Q: What does HSE give for the (V_Al + V_O) complex in sapphire (Al2O3) (in its lowest form at each charge) (remark: the supercell may bias an open shell's anisotropy; not checked against measurements)?
A: The formation energy change ΔE_form of the defect in charge state 0 for a -1.5% hydrostatic change in cell volume is 89 meV, the formation energy change ΔE_form of the defect in charge state 0 for a +1.5% hydrostatic change in cell volume is -106 meV, the strain-induced shift in formation energy under -2% in-plane biaxial strain on (001), charge state q = 0 is 57 meV, the strain-induced shift in formation energy under +2% in-plane biaxial strain on (001), charge state q = 0 is -244 meV, the formation energy at -1% strain under [100] uniaxial stress relative to the unstrained crystal, charge state 0, energetically most favourable orientation is -24 meV and the formation energy at +1% strain under [100] uniaxial stress relative to the unstrained crystal, charge state 0, energetically most favourable orientation is -87 meV.

Task: estimate the RPBE result for Ge on Co's site in hcp Co (P63/mmc) (remark: this method missed its lab check).
Answer: ΔEf at a hydrostatic volume change ΔV/V0 = -1.5% 40 meV, ΔEf at a hydrostatic volume change ΔV/V0 = +1.5% -41 meV, strain-induced change in formation energy, (001) biaxial strain of -2% 60 meV, strain-induced change in formation energy, (001) biaxial strain of +2% -98 meV, formation energy change ΔE_form (uniaxial stress ∥ [100], -1% strain) 8 meV and formation energy change ΔE_form (uniaxial stress ∥ [100], +1% strain) -14 meV

Task: estimate the HSE result for Fe on Si's site in α-quartz SiO2 (P3221) (in its lowest form at each charge) (remark: the supercell may bias an open shell's anisotropy; not checked against measurements).
Answer: formation energy change ΔE_form of the defect in charge state 0 for a -1.5% hydrostatic change in cell volume 20 meV, formation energy change ΔE_form of the defect in charge state 0 for a +1.5% hydrostatic change in cell volume -17 meV, strain-induced shift in formation energy under -2% in-plane biaxial strain on (001), charge state q = 0 30 meV, strain-induced shift in formation energy under +2% in-plane biaxial strain on (001), charge state q = 0 -17 meV, formation energy at -1% strain under [100] uniaxial stress relative to the unstrained crystal, charge state 0, energetically most favourable orientation -8 meV and formation energy at +1% strain under [100] uniaxial stress relative to the unstrained crystal, charge state 0, energetically most favourable orientation -15 meV

Q: What does HSE give for the Sr_Al defect in wurtzite AlN (P63mc) (in its lowest form at each charge) (remark: not checked against measurements)?
A: The formation energy relative to the unstrained crystal at -1.5% hydrostatic volume strain, charge -1, Fermi energy at the valence band edge is 336 meV, the formation energy relative to the unstrained crystal at +1.5% hydrostatic volume strain, charge -1, Fermi energy at the valence band edge is -332 meV, the formation enthalpy change of the defect in charge state -1 with -2% equibiaxial strain in the (001) plane, Fermi energy at the valence-band edge is 877 meV, the formation enthalpy change of the defect in charge state -1 with +2% equibiaxial strain in the (001) plane, Fermi energy at the valence-band edge is -936 meV, the formation enthalpy change of the defect in charge state -1 with uniaxial loading along [100] to -1% strain, preferred orientation, Fermi energy at the valence-band edge is 161 meV and the formation enthalpy change of the defect in charge state -1 with uniaxial loading along [100] to +1% strain, preferred orientation, Fermi energy at the valence-band edge is -170 meV.

Task: estimate the HSE result for the C_O defect in hexagonal La2O3 (P-3m1) (in its lowest form at each charge) (remark: the supercell may bias an open shell's anisotropy; not checked against measurements).
Answer: formation energy change ΔE_form of the defect in charge state 0 for a -1.5% hydrostatic change in cell volume 86 meV, formation energy change ΔE_form of the defect in charge state 0 for a +1.5% hydrostatic change in cell volume -84 meV, strain-induced shift in formation energy under -2% in-plane biaxial strain on (001), charge state q = 0 99 meV, strain-induced shift in formation energy under +2% in-plane biaxial strain on (001), charge state q = 0 -104 meV, formation energy at -1% strain under [100] uniaxial stress relative to the unstrained crystal, charge state 0, energetically most favourable orientation 2 meV and formation energy at +1% strain under [100] uniaxial stress relative to the unstrained crystal, charge state 0, energetically most favourable orientation -20 meV

Q: What does HSE give for the (Cl_O + N_O) complex in m-ZrO2 (in its lowest form at each charge) (remark: not checked against measurements)?
A: The formation energy change ΔE_form of the defect in charge state 0 for a -1.5% hydrostatic change in cell volume is 102 meV, the formation energy change ΔE_form of the defect in charge state 0 for a +1.5% hydrostatic change in cell volume is -130 meV, the strain-induced shift in formation energy under -2% in-plane biaxial strain on (001), charge state q = 0 is 596 meV, the strain-induced shift in formation energy under +2% in-plane biaxial strain on (001), charge state q = 0 is -495 meV, the formation energy relative to the unstrained crystal at -1% strain under [100] uniaxial stress, defect charge 0 is 24 meV and the formation energy relative to the unstrained crystal at +1% strain under [100] uniaxial stress, defect charge 0 is -31 meV.

Task: estimate the HSE result for C on N's site next to interstitial H in BN (F-43m) (in its lowest form at each charge) (remark: the pair may not be bound; not checked against measurements).
Answer: formation energy relative to the unstrained crystal at -1.5% hydrostatic volume strain, charge -2, Fermi energy at the valence band edge 274 meV, formation energy relative to the unstrained crystal at +1.5% hydrostatic volume strain, charge -2, Fermi energy at the valence band edge -274 meV, change in defect formation energy at -2% biaxial strain in the (001) plane, most favorable orientation, charge state -2, Fermi level at the VBM 324 meV, change in defect formation energy at +2% biaxial strain in the (001) plane, most favorable orientation, charge state -2, Fermi level at the VBM -947 meV, formation enthalpy change of the defect in charge state -2 with uniaxial loading along [110] to -1% strain, preferred orientation, Fermi energy at the valence-band edge 18 meV and formation enthalpy change of the defect in charge state -2 with uniaxial loading along [110] to +1% strain, preferred orientation, Fermi energy at the valence-band edge -267 meV

Q: What does HSE give for the (F_O + N_O) complex in tetragonal rutile SnO2 (in its lowest form at each charge) (remark: the supercell may bias an open shell's anisotropy; not checked against measurements)?
A: The formation energy relative to the unstrained crystal at -1.5% hydrostatic volume strain, charge +1, Fermi energy at the valence band edge is 72 meV, the formation energy relative to the unstrained crystal at +1.5% hydrostatic volume strain, charge +1, Fermi energy at the valence band edge is -72 meV, the formation enthalpy change of the defect in charge state +1 with -2% equibiaxial strain in the (001) plane, Fermi energy at the valence-band edge is 78 meV, the formation enthalpy change of the defect in charge state +1 with +2% equibiaxial strain in the (001) plane, Fermi energy at the valence-band edge is -91 meV, the change in defect formation energy at -1% strain under uniaxial stress along [100], charge state +1, Fermi level at the VBM is 6 meV and the change in defect formation energy at +1% strain under uniaxial stress along [100], charge state +1, Fermi level at the VBM is -13 meV.

Q: What does GGA-PBEsol give for the Au_W defect in bcc W (remark: this method missed its lab check)?
A: The ΔEf at a hydrostatic volume change ΔV/V0 = -1.5% is 40 meV, the ΔEf at a hydrostatic volume change ΔV/V0 = +1.5% is -42 meV, the strain-induced change in formation energy, (110) biaxial strain of -2% is 43 meV, the strain-induced change in formation energy, (110) biaxial strain of +2% is -87 meV, the formation energy change ΔE_form (uniaxial stress ∥ [100], -1% strain) is -1 meV and the formation energy change ΔE_form (uniaxial stress ∥ [100], +1% strain) is -25 meV.

Task: estimate the HSE result for interstitial C in diamond cubic Si (Fd-3m) (in its lowest form at each charge).
Answer: formation energy relative to the unstrained crystal at -1.5% hydrostatic volume strain, charge +1, Fermi energy at the valence band edge 88 meV, formation energy relative to the unstrained crystal at +1.5% hydrostatic volume strain, charge +1, Fermi energy at the valence band edge -86 meV, change in defect formation energy at -2% biaxial strain in the (001) plane, most favorable orientation, charge state +1, Fermi level at the VBM -84 meV, change in defect formation energy at +2% biaxial strain in the (001) plane, most favorable orientation, charge state +1, Fermi level at the VBM -149 meV, formation enthalpy change of the defect in charge state +1 with uniaxial loading along [110] to -1% strain, preferred orientation, Fermi energy at the valence-band edge -20 meV and formation enthalpy change of the defect in charge state +1 with uniaxial loading along [110] to +1% strain, preferred orientation, Fermi energy at the valence-band edge -36 meV

Q: What does HSE give for the Y_Si defect in 4H-SiC (in its lowest form at each charge) (remark: not checked against measurements)?
A: The formation energy relative to the unstrained crystal at -1.5% hydrostatic volume strain, charge -1, Fermi energy at the valence band edge is 327 meV, the formation energy relative to the unstrained crystal at +1.5% hydrostatic volume strain, charge -1, Fermi energy at the valence band edge is -319 meV, the formation enthalpy change of the defect in charge state -1 with -2% equibiaxial strain in the (001) plane, Fermi energy at the valence-band edge is 785 meV, the formation enthalpy change of the defect in charge state -1 with +2% equibiaxial strain in the (001) plane, Fermi energy at the valence-band edge is -987 meV, the formation enthalpy change of the defect in charge state -1 with uniaxial loading along [100] to -1% strain, preferred orientation, Fermi energy at the valence-band edge is 102 meV and the formation enthalpy change of the defect in charge state -1 with uniaxial loading along [100] to +1% strain, preferred orientation, Fermi energy at the valence-band edge is -217 meV.

Task: estimate the HSE result for the (Cl_O + N_O) complex in beta-Ga2O3 (in its lowest form at each charge) (remark: the supercell may bias an open shell's anisotropy; not checked against measurements).
Answer: formation energy relative to the unstrained crystal at -1.5% hydrostatic volume strain, charge +1, Fermi energy at the valence band edge 205 meV, formation energy relative to the unstrained crystal at +1.5% hydrostatic volume strain, charge +1, Fermi energy at the valence band edge -201 meV, formation enthalpy change of the defect in charge state +1 with -2% equibiaxial strain in the (001) plane, Fermi energy at the valence-band edge 360 meV, formation enthalpy change of the defect in charge state +1 with +2% equibiaxial strain in the (001) plane, Fermi energy at the valence-band edge -243 meV, change in defect formation energy at -1% strain under uniaxial stress along [100], charge state +1, Fermi level at the VBM 25 meV and change in defect formation energy at +1% strain under uniaxial stress along [100], charge state +1, Fermi level at the VBM -23 meV

Q: What does GGA-PBEsol give for the Au_Mo defect in alpha-MoSi2 (remark: not checked against measurements)?
A: The ΔEf at a hydrostatic volume change ΔV/V0 = -1.5% is 126 meV, the ΔEf at a hydrostatic volume change ΔV/V0 = +1.5% is -126 meV, the strain-induced change in formation energy, (001) biaxial strain of -2% is 352 meV, the strain-induced change in formation energy, (001) biaxial strain of +2% is -416 meV, the formation energy change ΔE_form (uniaxial stress ∥ [100], -1% strain) is 62 meV and the formation energy change ΔE_form (uniaxial stress ∥ [100], +1% strain) is -80 meV.

Q: What does HSE give for C on O's site in HfO2 (Pca21) (in its lowest form at each charge) (remark: the supercell may bias an open shell's anisotropy; not checked against measurements)?
A: The formation energy relative to the unstrained crystal at -1.5% hydrostatic volume strain, charge -1, Fermi energy at the valence band edge is 112 meV, the change in defect formation energy at -1% strain under uniaxial stress along [100], charge state -1, Fermi level at the VBM is 41 meV and the change in defect formation energy at +1% strain under uniaxial stress along [100], charge state -1, Fermi level at the VBM is -41 meV.

Q: What does HSE give for the (F_O + V_Zn) complex in zincite (ZnO) (in its lowest form at each charge) (remark: not checked against measurements)?
A: The formation energy relative to the unstrained crystal at -1.5% hydrostatic volume strain, charge +1, Fermi energy at the valence band edge is 108 meV, the formation energy relative to the unstrained crystal at +1.5% hydrostatic volume strain, charge +1, Fermi energy at the valence band edge is -126 meV, the formation enthalpy change of the defect in charge state +1 with -2% equibiaxial strain in the (001) plane, Fermi energy at the valence-band edge is 177 meV, the formation enthalpy change of the defect in charge state +1 with +2% equibiaxial strain in the (001) plane, Fermi energy at the valence-band edge is -263 meV, the formation enthalpy change of the defect in charge state +1 with uniaxial loading along [100] to -1% strain, preferred orientation, Fermi energy at the valence-band edge is 39 meV and the formation enthalpy change of the defect in charge state +1 with uniaxial loading along [100] to +1% strain, preferred orientation, Fermi energy at the valence-band edge is -21 meV.

Task: estimate the HSE result for the Cr_Ga defect in wurtzite GaN (in its lowest form at each charge) (remark: not checked against measurements).
Answer: formation energy change ΔE_form of the defect in charge state 0 for a -1.5% hydrostatic change in cell volume 22 meV, formation energy change ΔE_form of the defect in charge state 0 for a +1.5% hydrostatic change in cell volume -22 meV, strain-induced shift in formation energy under -2% in-plane biaxial strain on (001), charge state q = 0 110 meV, strain-induced shift in formation energy under +2% in-plane biaxial strain on (001), charge state q = 0 -130 meV, formation energy at -1% strain under [100] uniaxial stress relative to the unstrained crystal, charge state 0, energetically most favourable orientation -8 meV and formation energy at +1% strain under [100] uniaxial stress relative to the unstrained crystal, charge state 0, energetically most favourable orientation -54 meV

Task: estimate the HSE result for the (H_i + H_i) complex in sinoite (Si2N2O) (in its lowest form at each charge) (remark: the pair may not be bound; not checked against measurements).
Answer: formation energy relative to the unstrained crystal at -1.5% hydrostatic volume strain, charge +2, Fermi energy at the valence band edge -77 meV, formation energy relative to the unstrained crystal at +1.5% hydrostatic volume strain, charge +2, Fermi energy at the valence band edge 46 meV, formation enthalpy change of the defect in charge state +2 with -2% equibiaxial strain in the (001) plane, Fermi energy at the valence-band edge -266 meV, formation enthalpy change of the defect in charge state +2 with +2% equibiaxial strain in the (001) plane, Fermi energy at the valence-band edge 32 meV, change in defect formation energy at -1% strain under uniaxial stress along [100], charge state +2, Fermi level at the VBM -33 meV and change in defect formation energy at +1% strain under uniaxial stress along [100], charge state +2, Fermi level at the VBM 30 meV

Q: What does HSE give for the C_O defect in bixbyite In2O3 (Ia-3) (in its lowest form at each charge) (remark: not checked against measurements)?
A: The formation energy relative to the unstrained crystal at -1.5% hydrostatic volume strain, charge +2, Fermi energy at the valence band edge is 217 meV, the formation energy relative to the unstrained crystal at +1.5% hydrostatic volume strain, charge +2, Fermi energy at the valence band edge is -228 meV, the change in defect formation energy at -2% biaxial strain in the (001) plane, most favorable orientation, charge state +2, Fermi level at the VBM is 173 meV, the change in defect formation energy at +2% biaxial strain in the (001) plane, most favorable orientation, charge state +2, Fermi level at the VBM is -439 meV, the formation enthalpy change of the defect in charge state +2 with uniaxial loading along [110] to -1% strain, preferred orientation, Fermi energy at the valence-band edge is -16 meV and the formation enthalpy change of the defect in charge state +2 with uniaxial loading along [110] to +1% strain, preferred orientation, Fermi energy at the valence-band edge is -90 meV.

Q: What does GGA-PBEsol give for the Y_Mo defect in body-centered cubic Mo (remark: this method missed its lab check)?
A: The ΔEf at a hydrostatic volume change ΔV/V0 = -1.5% is 180 meV, the ΔEf at a hydrostatic volume change ΔV/V0 = +1.5% is -184 meV, the strain-induced change in formation energy, (110) biaxial strain of -2% is 256 meV, the strain-induced change in formation energy, (110) biaxial strain of +2% is -273 meV, the formation energy change ΔE_form (uniaxial stress ∥ [100], -1% strain) is 58 meV and the formation energy change ΔE_form (uniaxial stress ∥ [100], +1% strain) is -60 meV.

Q: What does HSE give for As on C's site next to O on C's site in C (Fd-3m) (in its lowest form at each charge) (remark: the pair may not be bound)?
A: The formation energy relative to the unstrained crystal at -1.5% hydrostatic volume strain, charge +2, Fermi energy at the valence band edge is 585 meV, the formation energy relative to the unstrained crystal at +1.5% hydrostatic volume strain, charge +2, Fermi energy at the valence band edge is -572 meV, the formation enthalpy change of the defect in charge state +2 with uniaxial loading along [110] to -1% strain, preferred orientation, Fermi energy at the valence-band edge is 363 meV and the formation enthalpy change of the defect in charge state +2 with uniaxial loading along [110] to +1% strain, preferred orientation, Fermi energy at the valence-band edge is -340 meV.

Q: What does HSE give for the (Si_Hf + H_i) complex in ordered Hf0.5Zr0.5O2 (Pc) (an ordered alloy, in its lowest form at each charge) (remark: not checked against measurements)?
A: The formation energy relative to the unstrained crystal at -1.5% hydrostatic volume strain, charge +1, Fermi energy at the valence band edge is -31 meV, the formation energy relative to the unstrained crystal at +1.5% hydrostatic volume strain, charge +1, Fermi energy at the valence band edge is 4 meV, the formation enthalpy change of the defect in charge state +1 with -2% equibiaxial strain in the (001) plane, Fermi energy at the valence-band edge is -92 meV, the formation enthalpy change of the defect in charge state +1 with +2% equibiaxial strain in the (001) plane, Fermi energy at the valence-band edge is -117 meV, the change in defect formation energy at -1% strain under uniaxial stress along [100], charge state +1, Fermi level at the VBM is 102 meV and the change in defect formation energy at +1% strain under uniaxial stress along [100], charge state +1, Fermi level at the VBM is -127 meV.

Q: What does HSE give for the V_Al defect in rhombohedral perovskite LaAlO3 (in its lowest form at each charge) (remark: rough, as the host's stress is far from linear; not checked against measurements)?
A: The formation energy relative to the unstrained crystal at -1.5% hydrostatic volume strain, charge -3, Fermi energy at the valence band edge is 178 meV, the formation energy relative to the unstrained crystal at +1.5% hydrostatic volume strain, charge -3, Fermi energy at the valence band edge is -189 meV, the formation enthalpy change of the defect in charge state -3 with +2% equibiaxial strain in the (001) plane, Fermi energy at the valence-band edge is -715 meV, the change in defect formation energy at -1% strain under uniaxial stress along [100], charge state -3, Fermi level at the VBM is -198 meV and the change in defect formation energy at +1% strain under uniaxial stress along [100], charge state -3, Fermi level at the VBM is -143 meV.

Q: What does HSE give for Mn on Ga's site in InGaZnO4 (P2/m) (with its cations ordered, in its lowest form at each charge) (remark: the supercell may bias an open shell's anisotropy; not checked against measurements)?
A: The formation energy change ΔE_form of the defect in charge state 0 for a -1.5% hydrostatic change in cell volume is 4 meV, the formation energy change ΔE_form of the defect in charge state 0 for a +1.5% hydrostatic change in cell volume is -5 meV, the strain-induced shift in formation energy under -2% in-plane biaxial strain on (001), charge state q = 0 is 172 meV, the strain-induced shift in formation energy under +2% in-plane biaxial strain on (001), charge state q = 0 is -144 meV, the formation energy relative to the unstrained crystal at -1% strain under [100] uniaxial stress, defect charge 0 is 20 meV and the formation energy relative to the unstrained crystal at +1% strain under [100] uniaxial stress, defect charge 0 is -22 meV.

Q: What does HSE give for the (P_Si + H_i) complex in beta-Si3N4 (in its lowest form at each charge) (remark: not checked against measurements)?
A: The formation energy relative to the unstrained crystal at -1.5% hydrostatic volume strain, charge -2, Fermi energy at the valence band edge is 151 meV, the formation energy relative to the unstrained crystal at +1.5% hydrostatic volume strain, charge -2, Fermi energy at the valence band edge is -169 meV, the formation enthalpy change of the defect in charge state -2 with -2% equibiaxial strain in the (001) plane, Fermi energy at the valence-band edge is 185 meV, the formation enthalpy change of the defect in charge state -2 with +2% equibiaxial strain in the (001) plane, Fermi energy at the valence-band edge is -318 meV, the formation enthalpy change of the defect in charge state -2 with uniaxial loading along [100] to -1% strain, preferred orientation, Fermi energy at the valence-band edge is -32 meV and the formation enthalpy change of the defect in charge state -2 with uniaxial loading along [100] to +1% strain, preferred orientation, Fermi energy at the valence-band edge is -71 meV.